With GGA-PBE, we obtain for YHF (F-43m) (cell parameters taken from ScHF) a B_0 of 188 GPa.
Calculations on ThCu2H2 (P6/mmm) with r2SCAN+rVV10 yield a near-Fermi-level density of states (DOS, window half-width ≈ 0.2 eV) of 0.461 states/eV per atom.
With rev-vdW-DF2, we obtain for CsRbSbTlCl6 (F-43m) a lowest optical-branch frequency at the BZ center (negative for an imaginary mode) of -52.17 cm-1.
Calculations on a two-dimensional (2D) nanosheet of NbW3S8 (uniaxial ε = +1.2% along the shortest lattice translation) with PET-MAD-S 1.6 (machine-learned potential) yield an E_strain of 1.862 meV per atom and a uniaxial stress (tension positive) of 1.494 N/m.
Calculations on W3MoS4Te4 (Pm) with r2SCAN+D3(BJ) yield a near-Fermi-level density of states (DOS, window half-width ≈ 0.4 eV) of 0.245 states/eV per atom.
With GGA-PBEsol, we obtain for SiGe3 (P3m1) a calculated density of 4.644 g cm⁻³, a nearest-neighbor distance averaged over all atoms of 2.418 Å, a length of lattice vector a of 3.955 Å, a unit-cell parameter c of 12.99 Å and an average nearest-neighbor distance at the 4-coordinate Si site of 2.412 Å.
Calculations on Ba2ZrTiO6 (Fm-3m) (under an applied pressure of 2.5 GPa) with GGA-PBE yield a static relative permittivity of 135.0.
With GGA-PBE, we obtain for Hf3ZrO8 (I-42m) (biaxial ε_∥ = +2.4%, (100) plane) a conduction-band effective mass of 1.42 mₑ.